crystal & system & method & remark & result \\
\hline
La/Nb co-substituted Pca2₁ ZrO$_{2}$ (La on 6.25% of cation sites, Nb on 6.25% of cation sites) & zero stress, one Zr$_{28}$La$_{2}$Nb$_{2}$O$_{64}$ special quasirandom structure (SQS) & r²SCAN+rVV10 & - & average Bader charge per La atom 2.15 e; average Bader charge per Zr atom 2.69 e; average Bader charge per Nb atom 2.87 e; average Bader charge per O atom -1.33 e \\
isolated system of one neutral calcium atom and one neutral titanium atom & lowest electronic state found, interaction energy divided by the bare nuclear Coulomb repulsion & scalar-relativistic r²SCAN & not checked against measurements & screening function φ(0.5 Å) 0.0713; screening function φ(0.6 Å) 0.0506; screening function φ(0.7 Å) 0.0351 \\
interstitial H at the (113) twin boundary in C54 TiSi2 & one solute atom per 0.72 nm², with a the shortest axis and c the longest & DFT-r2SCAN & not checked against measurements; the fracture surfaces are metastable & Rice-Wang change in work of separation per solute atom, solute at its most stable site on either fracture surface (negative if embrittling) -0.75 eV; W$_{sep}$(segregated) − W$_{sep}$(clean), solute at the lowest-energy site on either fracture surface -0.17 J m⁻²; E(solute at its most stable site on either fracture surface) − E(solute on an interstitial site in bulk TiSi$_{2}$) -1.36 eV \\
polar orthorhombic (Pca21) Hf0.5Zr0.5O2 with Ga on 6.25% of the cation sites and compensating vacancies on 1.56% of the O sites & (001) film at +2% biaxial strain, one quasi-random Hf15Zr15Ga2O63 cell & DFT-PBEsol & not checked against measurements & lattice parameter a 5.340 Å; b lattice parameter 5.123 Å; c-axis lattice parameter 4.996 Å \\